Computed values

| Crystal | Space group | Case | Method | Remark | Result |
|---|---|---|---|---|---|
| AsCd2P3Si2 | C2, No. 5 | V(Si) center | r2SCAN with HSE06 band edges | further charges may be stable | (+1/+2) defect level above the top of the valence band 0.51 eV; (+1/+2) defect level below the bottom of the conduction band 1.40 eV; (0/+1) defect level above the top of the valence band 0.65 eV; (0/+1) defect level below the bottom of the conduction band 1.26 eV; (−2/0) defect level above the top of the valence band 1.50 eV; (−2/0) defect level below the bottom of the conduction band 0.41 eV |
| rutile tin dioxide | P42/mnm, No. 136 | Zn(Sn)–Zn(Sn) | HSE06 | Zn_Sn–Zn_Sn(-4) may not be converged | (−4/−3) defect level above the top of the valence band 2.73 eV; (−4/−3) defect level below the bottom of the conduction band 0.11 eV |
| wurtzite beryllium oxide | - | Li(Be)–B(Be) | PBE0 | some electrons of B_Be–Li_Be(-4) may be the host's own; B_Be–Li_Be(-4) may not be converged | (−4/−2) defect level above the top of the valence band 9.39 eV |
| Cd4S5Zn | R3m, No. 160 | V(Cd) center, site 3a at 0 0 0.2 | r2SCAN with HSE06 band edges | further charges may be stable | (+2/+4) defect level above the top of the valence band 0.09 eV; (+2/+4) defect level below the bottom of the conduction band 2.11 eV; (−2/−1) defect level above the top of the valence band 1.21 eV; (−2/−1) defect level below the bottom of the conduction band 0.99 eV |